First-principles data

the reactant complex of the gas-phase reaction Ru(C2H5)Cp(CO)2 + Si(OH)3(Si(OH)3) → Ru(Si(OH)3)(C2H5)(CO)2 + Si(OH)3(cyclo[CHCHCHCHCH]) (singlet; second reactant: a molecular model of an oxygen vacancy, which is an Si-Si bond; surface modeled: silica) was studied in PW6B95-D3(BJ)//ωB97X-D3(BJ) (remark: not checked against measurements), where its enthalpy at 298 K relative to the separated reactants equals -32.2 kJ/mol.
Within HSE06, Hf on Al's site next to Mg on Al's site in alpha-Al2O3 [R-3c] (charge +1, spin 1/2, about C1 symmetry, nucleus: Al with 6 O at 1.85 to 1.95 Å, 3.28 Å from the atom with the most spin) (remark: the sign means little, as η is near 1) is found to have a quadrupole coupling eQVzz/h of ²⁷Al of 1.99 MHz and a field-gradient asymmetry η of 0.94.
Within r²SCAN+rVV10, zinc blende GaN with Li on 12.5% of the cation sites and P on 12.5% of the cation sites (stress-free, one quasi-random Ga36Li6P6N48 cell) (remark: not checked against measurements) is found to have a lattice constant a of 4.434 Å.
Within PBE0-D3(BJ)/SMD//B3LYP-D4, the aqueous cleavage of the Zn-O bond of Zn(OH)(H2O)2-OSn(OH)3 (a cluster model of an oxide of In, Ga, Zn or Sn, such as IGZO or ITO) by H3PO4 (3 further explicit waters, etchant at 1 mol/L, a path on which the metal first binds the new group) (remark: this method missed its lab check; a structure keeps a stray imaginary mode; includes the metal's uptake of water; the metal may hold too few waters; forms with a further bridge, which can be much lower, were left out) is found to have a Gibbs energy of the first transition state relative to the separated reactants (Zn-O forms, 25 °C) of -114.8 kJ/mol.